r2SCAN meta-GGA predicts that NaH₂PO₄·2H₂O (P2₁2₁2₁) has an elastic constant (C11) of 29.3 GPa, an elastic constant (C12) of 15.3 GPa, an elastic constant (C13) of 23.2 GPa, an elastic constant (C22) of 46.6 GPa, an elastic constant (C23) of 25.3 GPa and an elastic constant (C33) of 58.0 GPa.
r2SCAN meta-GGA gives Na₅Tm₄Si₄O₁₆F (I4̄) an elastic constant (C11) of 201 GPa, an elastic constant (C12) of 90.5 GPa, an elastic constant (C13) of 76.7 GPa, an elastic constant (C33) of 240 GPa, an elastic constant (C44) of 58.0 GPa and an elastic constant (C66) of 54.7 GPa.
r2SCAN+U and HSE06 gives ScTi₂O₅ (scandium titanium oxide) (Cc) an elastic constant (C11) of 281 GPa, an elastic constant (C12) of 127 GPa, an elastic constant (C13) of 142 GPa, an elastic constant (C22) of 338 GPa, an elastic constant (C23) of 117 GPa and an elastic constant (C33) of 297 GPa.
r2SCAN meta-GGA predicts that Ba₂Lu₂O₅ (barium lutetium oxide) (Ima2) has an elastic constant (C44) of 51.5 GPa, an elastic constant (C55) of 46.9 GPa and an elastic constant (C66) of 49.2 GPa.
r2SCAN+U and HSE06 predicts that ZnFeO(PO₄) (Cc) has an elastic constant (C44) of 58.7 GPa, an elastic constant (C55) of 61.3 GPa, an elastic constant (C66) of 43.8 GPa, an elastic constant (C15) of 22.8 GPa, an elastic constant (C25) of -19.3 GPa and an elastic constant (C35) of -12.4 GPa.
r2SCAN meta-GGA predicts that IrNb₃(PO₄)₆ (R3) has an elastic constant (C15) of 2.5 GPa.
r2SCAN+rVV10 and r2SCAN predicts that BaAgAs (P-6m2) has an elastic constant (C11) of 118 GPa, an elastic constant (C12) of 39.0 GPa, an elastic constant (C13) of 26.9 GPa, an elastic constant (C33) of 75.0 GPa and an elastic constant (C44) of 28.4 GPa.
r2SCAN meta-GGA predicts that YTiSbO₆ (P312) has an elastic constant (C11) of 305 GPa, an elastic constant (C12) of 142 GPa, an elastic constant (C13) of 107 GPa, an elastic constant (C33) of 191 GPa, an elastic constant (C44) of 81.4 GPa and an elastic constant (C15) of 24.1 GPa.